DFT results

1. BiSbSeTe₂ (Cm), Cd_{Bi} (next to 3 Se and 3 Te), 1 of 6 replaced: r2SCAN+D3(BJ) a 7.318 Å, lattice constant b 4.212 Å, lattice parameter c 20.42 Å, avg. dopant–NN distance (6 neighbors) 3.043 Å, lattice volume change on a per-atom basis -1.509 %